At the optB88-vdW//rev-vdW-DF2 level, CH<sub>3</sub>N(CH<sub>2</sub>)CH<sub>2</sub>_ads on molybdenum (110) (remark: the same calculation in rev-vdW-DF2 missed its lab check) shows a formation energy referenced to gas-phase CH<sub>4</sub>, NH<sub>3</sub> and H<sub>2</sub> of 1.69 eV.
According to optB88-vdW//rev-vdW-DF2, Ru(cyclo[C(C(CH3)2)CHCHC(CH3)CHCH]) adsorbed on Ru(0001) (remark: the same calculation in rev-vdW-DF2 missed its lab check) has a formation energy referenced to solid Ru and gas-phase CH<sub>4</sub> and H<sub>2</sub> of 7.73 eV.
According to HISS, interstitial chlorine in low-density amorphous InGaZnO<sub>4</sub> (4.75 g/cm³) (at a site hosting a chloride anion at q = -1, Cl coordinated to In (2.60 Å) and Ga (2.67 Å), E<sub>F</sub> = E<sub>C</sub>, ½Cl<sub>2</sub> reference) (remark: a learned potential made the glass; not checked against measurements; one site in one model; includes a lasting rearrangement of the glass) has a ΔE<sub>f</sub> (charge -1) of -1.86 eV.
At the RPBE//rev-vdW-DF2 level, cyclic CCH<sub>2</sub>CH<sub>2</sub>CHCHCHCH<sub>2</sub>CH adsorbed on the Rh(211) surface (remark: the same calculation in rev-vdW-DF2 missed its lab check) shows a formation energy ΔE<sub>f</sub> with respect to gaseous CH<sub>4</sub> and H<sub>2</sub> of 9.06 eV.
At the rev-vdW-DF2 level, TiH(N(CH3)2)2Cl adsorbed on Al-terminated Al3Ti(110) (remark: this method missed its lab check) shows an E<sub>f</sub> [Ti(s)/CH<sub>4</sub>(g)/NH<sub>3</sub>(g)/HCl(g)/H<sub>2</sub>(g) references] of -0.98 eV.
According to RPBE//rev-vdW-DF2, CH<sub>2</sub>CHC adsorbed on TiN(100) exposing both N and Ti atoms (remark: the same calculation in rev-vdW-DF2 missed its lab check) has a formation energy ΔE<sub>f</sub> with respect to gaseous CH<sub>4</sub> and H<sub>2</sub> of 5.47 eV.
At the HSE06 hybrid DFT level, substitutional N at the O site in a-InGaZnO with In:Ga:Zn = 5:1:3 (O site, pre-defect bonds 1.90/2.10 Å to Zn and 2.11/2.15 Å to In, E<sub>F</sub> = E<sub>C</sub>, vs. ½N<sub>2</sub> and ½O<sub>2</sub>) (remark: a learned potential made the glass; not checked against measurements, and a related check on crystals missed; a single hole may be bound too weakly; one site in one model) shows a ΔE<sub>f</sub> (charge 0) of 4.74 eV.
At the HISS level, the F_O defect in a-In-Zn-O (In/Zn = 2/1) (O site, d(In–O) = 2.04, 2.05, 2.11 Å in the defect-free cell, E<sub>F</sub> = E<sub>CBM</sub>, chemical potentials from ½F<sub>2</sub> and ½O<sub>2</sub>) (remark: a learned potential made the glass; not checked against measurements; one site in one model; the ion has left its site, so it's more like an interstitial near a neutral vacancy) shows a ΔE<sub>f</sub> (charge -1) of 0.49 eV.
According to r²SCAN+rVV10//rev-vdW-DF2, SiHI adsorbed on NiSi(111) exposing both Ni and Si atoms (remark: the same calculation in rev-vdW-DF2 missed its lab check) has a formation energy referenced to gas-phase SiH<sub>4</sub>, HI and H<sub>2</sub> of -1.87 eV.
According to r2SCAN meta-GGA, near-interfacial O_i defect in an a-HfO<sub>2</sub>/a-In<sub>3</sub>GaZn<sub>2</sub>O<sub>8</sub> stack (1.8 Å into the amorphous In3GaZn2O8 from interface 1, bonded to 1 Hf + 1 In + 1 O at charge +2, bonded to 2 Hf + 1 Zn at charge -2, Fermi level at the VBM of amorphous In3GaZn2O8, against O2 molecules) (remark: one site in one model; its depth differs with its charge; not checked against measurements) has a ΔE<sub>f</sub>, charge state +1 of 1.16 eV, a ΔE<sub>f</sub>, charge state -1 of 1.49 eV and a ΔE<sub>f</sub>, charge state -2 of 1.93 eV.
According to PBEsol on r²SCAN geometries, a neutral missing Si atom (v<sub>Si</sub>) in CoSi<sub>2</sub> in Fm-3m (remark: not checked against measurements) has a formation energy relative to bulk Si of 2.58 eV.
At the r2SCAN meta-GGA level, N on O's site in amorphous In-Ga oxide (In:Ga = 3:1) (at an O site originally bonded to Ga at 1.81 Å, Ga at 1.99 Å, In at 2.10 Å, Fermi level at the conduction band minimum, against ½N2 and ½O2) (remark: a learned potential made the glass; not checked against measurements, and a related check on crystals missed; one site in one model) shows a ΔE<sub>f</sub> (charge +1) of 4.52 eV.
At the RPBE//rev-vdW-DF2 level, atomic H adsorbed on Al-terminated θ-CuAl2(001) precovered with 8.2 CH3 per nm² (surface cell area 1.46 nm²) (remark: the same calculation in rev-vdW-DF2 missed its lab check on clean surfaces) shows a formation energy E<sub>f</sub> with respect to gaseous H<sub>2</sub> of 0.00 eV and a change in adsorption energy relative to the clean surface (positive = weaker binding) of 0.03 eV.
According to RPBE//rev-vdW-DF2, adsorbed NH<sub>2</sub> on Ir(111) with preadsorbed F at 7.8 atoms/nm² (surface cell area 1.03 nm²) (remark: the same calculation in rev-vdW-DF2 missed its lab check on clean surfaces) has a formation energy ΔE<sub>f</sub> with respect to gaseous NH<sub>3</sub> and H<sub>2</sub> of -0.39 eV and a change in adsorption energy relative to the clean surface (positive = weaker binding) of -0.47 eV.
According to HSE06 hybrid DFT, substitutional N at the O site in a-InGaZnO with In:Ga:Zn = 1:2:1 (at an O site with original bond lengths of 1.87 and 1.91 Å (Zn–O) and 1.99 Å (In–O), E<sub>F</sub> at the CBM, relative to ½N<sub>2</sub> and ½O<sub>2</sub>) (remark: a learned potential made the glass; not checked against measurements, and a related check on crystals missed; a single hole may be bound too weakly; one site in one model; includes a lasting rearrangement of the glass) has a ΔE<sub>f</sub> (charge 0) of 4.26 eV.
At the HSE06 hybrid DFT level, interstitial O in amorphous In-Ga-Zn oxide (In:Ga:Zn = 4:2:3) (at a site where it rests at charge 0 as a peroxide ion, with O bonded to Zn at 1.91 Å, Zn at 2.05 Å, and O bonded to In at 2.13 Å, In at 2.28 Å, In at 2.52 Å, Fermi level at the conduction band minimum, against ½O2) (remark: a learned potential made the glass; not checked against measurements, and a related check on crystals missed; a single hole may be bound too weakly; one site in one model) shows a ΔE<sub>f</sub> (charge -1) of 1.20 eV.